Calculations on Hf3MnRh2 (P4/mmm) with r2SCAN meta-GGA yield a reflectance (λ = 450 nm) of 47 %, a reflectance (λ = 550 nm) of 47 %, a reflectance (λ = 633 nm) of 48 % and a reflectance (λ = 650 nm) of 48 %.

With r2SCAN meta-GGA, we obtain for Ti2S3 (P21/m) a reflectance (λ = 450 nm) of 29 %, a reflectance (λ = 550 nm) of 31 %, a reflectance (λ = 633 nm) of 29 % and a reflectance (λ = 650 nm) of 28 %.

Calculations on Sc2AgAu3 intermetallic (P4mm) with r2SCAN meta-GGA yield a reflectance (λ = 450 nm) of 48 %, a reflectance (λ = 550 nm) of 51 %, a reflectance (λ = 633 nm) of 48 % and a reflectance (λ = 650 nm) of 47 %.

With r2SCAN meta-GGA, we obtain for scandium zirconium ruthenium boride (ScZr2Ru5B2) (P4/mbm) a reflectance (λ = 450 nm) of 53 %, a reflectance (λ = 550 nm) of 47 %, a reflectance (λ = 633 nm) of 44 % and a reflectance (λ = 650 nm) of 44 %.

Calculations on ScRh2Cu (P4/mmm) with r2SCAN meta-GGA yield a reflectance (λ = 450 nm) of 56 %, a reflectance (λ = 550 nm) of 55 %, a reflectance (λ = 633 nm) of 51 % and a reflectance (λ = 650 nm) of 51 %.

With r2SCAN meta-GGA, we obtain for Y2AgAu (Fm-3m) a reflectance (λ = 450 nm) of 25 %, a reflectance (λ = 550 nm) of 39 %, a reflectance (λ = 633 nm) of 51 % and a reflectance (λ = 650 nm) of 55 %.

Calculations on In4As3S (I-42m) with r2SCAN+rVV10 yield a reflectance (λ = 450 nm) of 35 %, a reflectance (λ = 550 nm) of 28 %, a reflectance (λ = 633 nm) of 22 % and a reflectance (λ = 650 nm) of 21 %.

Calculations on lithium gold gallium germanide (Li2Au2GaGe) (P-6m2) with r2SCAN meta-GGA yield a reflectance (λ = 450 nm) of 63 %, a reflectance (λ = 550 nm) of 64 %, a reflectance (λ = 633 nm) of 64 % and a reflectance (λ = 650 nm) of 66 %.

With r2SCAN meta-GGA, we obtain for Pd5Au2In intermetallic (I4/mmm) a reflectance (λ = 450 nm) of 56 %, a reflectance (λ = 550 nm) of 61 %, a reflectance (λ = 633 nm) of 63 % and a reflectance (λ = 650 nm) of 64 %.

With r2SCAN meta-GGA, we obtain for palladium platinum arsenide (Pd8PtAs2) (C2/m) a reflectance (λ = 450 nm) of 55 %, a reflectance (λ = 550 nm) of 58 %, a reflectance (λ = 633 nm) of 62 % and a reflectance (λ = 650 nm) of 63 %.

With r2SCAN meta-GGA, we obtain for Cs2In3 intermetallic (I4/mmm) a reflectance (λ = 450 nm) of 54 %, a reflectance (λ = 550 nm) of 57 %, a reflectance (λ = 633 nm) of 53 % and a reflectance (λ = 650 nm) of 53 %.

With r2SCAN meta-GGA, we obtain for terbium cobalt germanide (TbCo2Ge2) (I4/mmm) a reflectance (λ = 450 nm) of 42 %, a reflectance (λ = 550 nm) of 42 %, a reflectance (λ = 633 nm) of 44 % and a reflectance (λ = 650 nm) of 45 %.

Calculations on CaAu3Sn intermetallic (P4/nmm) with r2SCAN meta-GGA yield a reflectance (λ = 450 nm) of 47 %, a reflectance (λ = 550 nm) of 67 %, a reflectance (λ = 633 nm) of 69 % and a reflectance (λ = 650 nm) of 69 %.

Calculations on calcium scandium rhodium antimonide (Ca2ScRh4Sb3) (P-4m2) with r2SCAN meta-GGA yield a reflectance (λ = 450 nm) of 45 %, a reflectance (λ = 550 nm) of 43 %, a reflectance (λ = 633 nm) of 49 % and a reflectance (λ = 650 nm) of 49 %.

Calculations on zirconium zinc tin carbide (Zr4ZnSnC2) (P-6m2) with r2SCAN meta-GGA yield a reflectance (λ = 450 nm) of 40 %, a reflectance (λ = 550 nm) of 48 %, a reflectance (λ = 633 nm) of 51 % and a reflectance (λ = 650 nm) of 51 %.

With r2SCAN meta-GGA, we obtain for YMg2Pt2 intermetallic (I4/mmm) a reflectance (λ = 450 nm) of 50 %, a reflectance (λ = 550 nm) of 52 %, a reflectance (λ = 633 nm) of 62 % and a reflectance (λ = 650 nm) of 61 %.